First-principles data

revPBE gives Au3Ag3Sn2 (space group Pmm2) (at 5 GPa) a theoretical band gap of 0.00 eV. r2SCAN predicts that trigonal V4CN3 (space group P3m1) ([11-20] axis strained uniaxially by -0.75%) has a D(E) averaged from about 0.2 eV below to about 0.2 eV above EF of 0.667 states/eV per atom, an E_strain of 0.221 meV atom⁻¹ and a uniaxial tensile stress (negative in compression) of -0.900 GPa. PET-MAD-S 1.6 (machine-learned potential) gives monoclinic Li3Al2Bi2 (space group C2/m) a ΔHf of -0.24 eV atom⁻¹. PBE gives monoclinic Ag3Cu3In2 (space group Pm) a ΔHf of 0.03 eV atom⁻¹. WC gives NiZnTi2O6 (space group R3) (-3% uniaxial strain along [1-100], other dimensions held) (remark: doubtful) a conduction-band effective mass of 2.41 mₑ. PET-OMat-S (machine-learned potential) predicts that monoclinic YGa2AlN4 (space group Pm) ((001) plane strained biaxially by -2.4%) has an E_strain of 11.83 meV atom⁻¹ and a mean in-plane stress σ∥ (positive = tensile) of -6.106 GPa. PBE predicts that rhombohedral magnesium titanium trioxide (space group R-3) (cell parameters taken from MgSnO3) has an average high-frequency dielectric constant of 4.752, a direction-averaged n(0) of 2.180 and a birefringence n∥ − n⊥ relative to the optic axis of -0.322. As measured, unstrained MgTiO3 (geikielite (hexagonal), R-3) has a refractive index of 2.19 (mean index). HSE06@PBE predicts that trigonal La3AlO6 (space group P3m1) has a theoretical lowest direct band-gap energy E_dir of 4.080 eV. PBEsol gives tetragonal Sr3HfTi2O9 (space group P4/mmm) (+1% biaxial strain in (100), no Poisson relaxation) a directionally averaged hole effective mass (harmonic mean) of 1.766 mₑ, an E_strain of 3.096 meV atom⁻¹ and a mean in-plane stress σ∥ (positive = tensile) of 4.229 GPa. PBEsol predicts that cubic double perovskite Sr2GaSbO6 ((110) plane strained biaxially by +1%) has an E_strain of 2.151 meV atom⁻¹ and a mean in-plane stress σ∥ (positive = tensile) of 3.167 GPa. PBEsol gives tetragonal In2GaAlSb4 (space group P-4m2) ((001) plane strained biaxially by +2.4%) an ε⊥ (normal to the (001) plane) of -2.479 %. PBEsol predicts that rhombohedral ScAl3O6 (space group R3) has a volume of 9.2 Å³/atom. PBEsol predicts that monoclinic ScInN2 (space group C2/m) ((001) plane strained biaxially by -1.6%) has a theoretical lowest direct band-gap energy E_dir of 1.231 eV. LDA gives orthorhombic Al2PAs (space group Pmn2_1) (remark: without LO-TO splitting) a highest optical phonon frequency at Γ of 431 cm^-1. PBEsol predicts that CsRbPb2I6 (space group P4/mmm) (on the lattice of CsRbPb2Br6) has a mean distance to the closest neighbouring atom of 3.170 Å and an average distance from the I site to its 2 nearest neighbors of 2.931 Å. revTPSS predicts that VMoN2 (space group P-3m1) (-1.2% biaxial strain in the (0001) plane) has a D(E) averaged from about 0.2 eV below to about 0.2 eV above EF of 0.459 states/eV per atom and a mean Fermi speed of 5.080 10⁵ m/s.